First-principles data

Compound	Symmetry	Method	Result
Tl3AuO6	P-1, #2	DFT-r2SCAN	interband threshold energy E_ib 0.30 eV; percentage of solar radiation absorbed by an opaque slab 74 %; VLT (10 nm film) 60 %; width of the hyperbolic region 0.00 eV; average interband ε₂ between 800 and 2500 nm 1.1
BeAlB	F-43m, #216	DFT-r2SCAN	interband threshold energy E_ib 2.59 eV; percentage of solar radiation absorbed by an opaque slab 67 %; VLT (10 nm film) 63 %; average interband ε₂ between 800 and 2500 nm 0.02
cubic barium bismuthate	Fm-3m, #225	DFT-r2SCAN	interband threshold energy E_ib 1.06 eV; percentage of solar radiation absorbed by an opaque slab 69 %; VLT (10 nm film) 86 %; average interband ε₂ between 800 and 2500 nm 8.3
tin(II) sulfide	P63mc, #186	r2SCAN+rVV10	interband threshold energy E_ib 1.82 eV; percentage of solar radiation absorbed by an opaque slab 68 %; VLT (10 nm film) 46 %; width of the hyperbolic region 0.00 eV; average interband ε₂ between 800 and 2500 nm 0.20
Li3DySb2	P-3m1, #164	DFT-r2SCAN	interband threshold energy E_ib 1.14 eV; percentage of solar radiation absorbed by an opaque slab 59 %; VLT (10 nm film) 31 %; width of the hyperbolic region 0.00 eV; average interband ε₂ between 800 and 2500 nm 2.2
GaOsO4	I41md, #109	DFT-r2SCAN	interband threshold energy E_ib 0.87 eV; percentage of solar radiation absorbed by an opaque slab 69 %; VLT (10 nm film) 63 %; width of the hyperbolic region 0.00 eV; average interband ε₂ between 800 and 2500 nm 2.6
Au2P3	C2/m, #12	DFT-r2SCAN	interband threshold energy E_ib 0.38 eV; percentage of solar radiation absorbed by an opaque slab 57 %; VLT (10 nm film) 27 %; width of the hyperbolic region 0.00 eV; average interband ε₂ between 800 and 2500 nm 5.1
Li3NdSb2	P-3m1, #164	DFT-r2SCAN	interband threshold energy E_ib 0.93 eV; percentage of solar radiation absorbed by an opaque slab 59 %; VLT (10 nm film) 36 %; width of the hyperbolic region 0.00 eV; average interband ε₂ between 800 and 2500 nm 4.7
AgAuSe4	P21/m, #11	r2SCAN+rVV10	interband threshold energy E_ib 0.87 eV; percentage of solar radiation absorbed by an opaque slab 55 %; VLT (10 nm film) 25 %; width of the hyperbolic region 0.00 eV; average interband ε₂ between 800 and 2500 nm 5.0
SnSe	Fmm2	r2SCAN+rVV10	interband threshold energy E_ib 0.82 eV; percentage of solar radiation absorbed by an opaque slab 51 %; VLT (10 nm film) 17 %; width of the hyperbolic region 0.00 eV; average interband ε₂ between 800 and 2500 nm 5.6
RuSb4	C2/c, #15	r2SCAN+rVV10	interband threshold energy E_ib 0.41 eV; percentage of solar radiation absorbed by an opaque slab 50 %; VLT (10 nm film) 18 %; width of the hyperbolic region 0.00 eV; average interband ε₂ between 800 and 2500 nm 11
Sn3P2Se6	P-3, #147	r2SCAN+rVV10	interband threshold energy E_ib 0.77 eV; percentage of solar radiation absorbed by an opaque slab 60 %; VLT (10 nm film) 35 %; width of the hyperbolic region 0.00 eV; average interband ε₂ between 800 and 2500 nm 5.1
tetragonal Ru2Sn3	-	DFT-r2SCAN	interband threshold energy E_ib 0.86 eV; percentage of solar radiation absorbed by an opaque slab 50 %; VLT (10 nm film) 21 %; width of the hyperbolic region 0.00 eV; average interband ε₂ between 800 and 2500 nm 12
La4Sb2N2S	C2/m, #12	r2SCAN+rVV10	interband threshold energy E_ib 0.49 eV; percentage of solar radiation absorbed by an opaque slab 69 %; VLT (10 nm film) 50 %; width of the hyperbolic region 0.00 eV; average interband ε₂ between 800 and 2500 nm 2.1
ZrP2Se	Pm, #6	r2SCAN+rVV10	interband threshold energy E_ib 0.98 eV; percentage of solar radiation absorbed by an opaque slab 57 %; VLT (10 nm film) 29 %; width of the hyperbolic region 0.00 eV; average interband ε₂ between 800 and 2500 nm 8.6
CaCuP	P63/mmc, #194	DFT-r2SCAN	interband threshold energy E_ib 1.80 eV; percentage of solar radiation absorbed by an opaque slab 60 %; VLT (10 nm film) 22 %; width of the hyperbolic region 0.00 eV; average interband ε₂ between 800 and 2500 nm 0.02
CaSn2Sb2	R-3m	r2SCAN+rVV10	interband threshold energy E_ib 0.33 eV; percentage of solar radiation absorbed by an opaque slab 47 %; VLT (10 nm film) 13 %; width of the hyperbolic region 0.00 eV; average interband ε₂ between 800 and 2500 nm 13
Tl2SbSe3	C2/m, #12	r2SCAN+rVV10	interband threshold energy E_ib 0.35 eV; percentage of solar radiation absorbed by an opaque slab 50 %; VLT (10 nm film) 16 %; width of the hyperbolic region 0.00 eV; average interband ε₂ between 800 and 2500 nm 16
RbPaPo3	P63/mmc, #194	r2SCAN+rVV10	interband threshold energy E_ib 0.46 eV; percentage of solar radiation absorbed by an opaque slab 68 %; VLT (10 nm film) 56 %; width of the hyperbolic region 0.00 eV; average interband ε₂ between 800 and 2500 nm 5.3
BaCaMg2Ge2	P-3m1, #164	DFT-r2SCAN	interband threshold energy E_ib 0.42 eV; percentage of solar radiation absorbed by an opaque slab 55 %; VLT (10 nm film) 25 %; width of the hyperbolic region 0.00 eV; average interband ε₂ between 800 and 2500 nm 5.8
dicalcium stannide	P63/mmc, #194	DFT-r2SCAN	interband threshold energy E_ib 0.58 eV; percentage of solar radiation absorbed by an opaque slab 52 %; VLT (10 nm film) 16 %; width of the hyperbolic region 0.00 eV; average interband ε₂ between 800 and 2500 nm 4.6
calcium diazenide	I4/mmm, #139	DFT-r2SCAN	interband threshold energy E_ib 0.48 eV; Q_LSP (−ε′/ε″) at 633 nm 0.97; percentage of solar radiation absorbed by an opaque slab 48 %; VLT (10 nm film) 49 %; width of the hyperbolic region 0.51 eV; average interband ε₂ between 800 and 2500 nm 17
Ba3Bi2MgO9	P-3m1, #164	DFT-r2SCAN	interband threshold energy E_ib 0.57 eV; percentage of solar radiation absorbed by an opaque slab 84 %; VLT (10 nm film) 81 %; width of the hyperbolic region 0.00 eV; average interband ε₂ between 800 and 2500 nm 1.5
Li3SmBi2	P-3m1, #164	DFT-r2SCAN	interband threshold energy E_ib 0.95 eV; percentage of solar radiation absorbed by an opaque slab 56 %; VLT (10 nm film) 32 %; width of the hyperbolic region 0.00 eV; average interband ε₂ between 800 and 2500 nm 5.2